First-principles data

Al(CH3)2F* → Al(CH3)F* + CH3* on Rh(111)
functional: rev-vdW-DF2
remark: this method missed its lab check
ETS − EIS, with the adsorbed reactant as initial state: 0.03 eV
transition-state energy relative to the gas-phase reactant: -1.92 eV

bond scission of adsorbed AlHCl2 that gives AlHCl* and Cl* on copper (111)
functional: optB88-vdW//rev-vdW-DF2
remark: the same calculation in rev-vdW-DF2 missed its lab check
ETS − EIS, with the adsorbed reactant as initial state: 0.40 eV
transition-state energy relative to the gas-phase reactant: -1.02 eV

reaction Co(CO)* → Co* + CO* on Si-terminated CoSi2(111) precovered with 16.1 Si per nm², surface cell area 1.12 nm²
functional: optB88-vdW//rev-vdW-DF2
remark: the same calculation in rev-vdW-DF2 missed its lab check on clean surfaces' barriers; the saddle has no imaginary mode on a rigid slab; the top lies below the separated reactants or products
ETS − EIS, with the adsorbed reactant as initial state: 1.81 eV
transition-state energy relative to the separately adsorbed products: -0.02 eV
transition-state energy relative to that on the clean surface, both referenced to the gas phase: 0.82 eV

bond scission of adsorbed Al(CH3)Cl that gives Al(CH3)* and Cl* on ruthenium (0001)
functional: r²SCAN+rVV10//rev-vdW-DF2
remark: the same calculation in rev-vdW-DF2 missed its lab check
ETS − EIS, with the adsorbed reactant as initial state: 0.00 eV

surface decomposition of SiH3CH2CHCH2* to SiH2CH2CHCH2* + H* on the Si termination of NiSi2(111)
functional: r²SCAN+rVV10//rev-vdW-DF2
remark: the same calculation in rev-vdW-DF2 missed its lab check
ETS − EIS, with the adsorbed reactant as initial state: 0.68 eV
transition-state energy relative to the gas-phase reactant: -0.54 eV

Al–ligand bond scission in adsorbed Al(CH3CH(CH2)CH3)3Cl yielding surface-bound Al(CH3CH(CH2)CH3)2Cl and CH3CH(CH2)CH3 fragments on Al/Rh-terminated RhAl(110)
functional: rev-vdW-DF2
remark: this method missed its lab check
ETS − EIS, with the adsorbed reactant as initial state: 0.28 eV

N(CH3)2* → CH3N* + CH3* step on the Al-terminated (110) facet of γ-TiAl
functional: r²SCAN+rVV10//rev-vdW-DF2
remark: the same calculation in rev-vdW-DF2 missed its lab check; the slab's lower magnetic state isn't used
ETS − EIS, with the adsorbed reactant as initial state: 1.97 eV

reaction CNH2* → CNH* + H* on Si-terminated ZrSi2(021) (axes c < a < b)
functional: r²SCAN+rVV10//rev-vdW-DF2
remark: the same calculation in rev-vdW-DF2 missed its lab check
ETS − EIS, with the adsorbed reactant as initial state: 0.85 eV